Calculated properties

When gaseous ZrCpMe2 (name: (cyclopentadienyl)dimethylzirconium) is calculated with binary-encounter-Bethe (BEB) theory on G0W0 levels//ωB97X-D3(BJ) (remark: not checked against measurements), the total electron impact ionisation cross-section at 8 eV is 0.392 Å², the total electron impact ionisation cross-section at 10 eV is 1.33 Å², the total electron impact ionisation cross-section at 12 eV is 2.98 Å², the total electron impact ionisation cross-section at 15 eV is 6.05 Å², the total electron impact ionisation cross-section at 20 eV is 11.5 Å² and the total electron impact ionisation cross-section at 30 eV is 18.8 Å².

We ran DFT (r2SCAN) on zinc-blende SiC (3C, F-43m) with 3.12% V substitution on the Si sublattice (1.5×10²¹ dopants/cm³) (periodic array of neutral dopants, at the undoped r2SCAN lattice, site symmetry -42m, no spin-orbit coupling) (remark: not checked against measurements) and found that its calculated undoped band-gap energy E_g0 is 1.720 eV.

We ran r2SCAN on r2SCAN+rVV10 geometries on an F atom (in C4F6; bonded to C, and to Ti of the surface; F-C 1.32 Å, F-surface Ti 2.55 Å) of reacted hexafluorobutadiene (rearranged) on bare TiO2 anatase (101) surface (coverage 0.86 per nm²) (remark: other products may be lower) and found that its atoms-in-molecules (AIM) charge on F in the ground state is -0.68 e, its final-state partial charge on F from Bader analysis, including the charge of the core hole is 0.04 e and its adsorbate's uptake of Bader electrons in response to core ionisation (overstates the charge transfer) is 0.08.

When the etch step *In + *AsH2 + HBr(g) → *In-Br + AsH3(g) (HBr turning AsH2 into AsH3; once the site has reacted with 2 HBr) on adsorbate-free InAs(110) (1.57 nm² cell) is calculated with r2SCAN+rVV10 (remark: not checked against measurements), the energy change on adsorption of the intact reactant (negative if bound) is -0.58 eV, the E(separated products) − E(separated reactants) is -0.63 eV, the overall reaction energy at the best site identified (reactants and products both separated) is -0.94 eV and the reaction energy ΔE_r (free reactants to adsorbed products, desorption excluded) is -0.52 eV.

When the reaction H2O2* → OOH* + H* on Mo(110) precovered with 1.8 CH2CHCHCH2 per nm² (1.12 nm² cell) is calculated with rev-vdW-DF2 (remark: this method missed its lab check on clean surfaces' barriers; the layer has a lower arrangement that the search missed; only an estimate, as no saddle converged; a reactant or product has no intact minimum; the clean surface's value is doubtful), the difference in gas-referenced transition-state energy between the covered and clean surfaces (covered − clean) is 0.29 eV.

When the band of the symmetric Ru-Ti stretch of Ti bonded to two Cl and four Ru (mixed with the symmetric Ti-Cl stretch of Cl bonded to Ru and Ti; one mode per cell) at the reacting site before the step TiCl2* → TiCl* + Cl* (earlier: TiCl4 dissociates at its bond to Cl, then the fragment gives Cl to the face) on bare Ru(0001) surface (1.0 nm² cell) is calculated with rev-vdW-DF2 (remark: not checked against measurements), the IR intensity per cell with the field normal to the surface is 9.5 km/mol.

When AlH2(CH2CHCH2)* → AlH(CH2CHCH2)* + H* on the Al-terminated NiAl(100) surface is calculated with optB88-vdW//rev-vdW-DF2 (remark: this method puts whole depositions too far uphill), the ΔE_rxn (species adsorbed separately) is -0.11 eV.

When the reaction O-Sn(NMe2)3* + O3 → O-Sn(NMe2)2(NMeCH2-OOOH)* (oxidant's insertion; following O-H* + Sn(NMe2)4 → O-Sn(NMe2)3* + HNMe2; the grafted Sn is bonded to one O and one OH of the surface) on hydroxylated rutile SnO2(110) with 4.7 on-top OH and 4.7 bridging OH per square nanometre (1.29 nm² cell) is calculated with r2SCAN+rVV10 (remark: not checked against measurements; one determinant describes ozone poorly; sensitive to the slab's thickness; the starting surface has a lower form), the reaction barrier starting from an intermediate, E_act is 0.22 eV, the TS energy vs. separated reactants is -0.79 eV and the reverse barrier is 1.97 eV.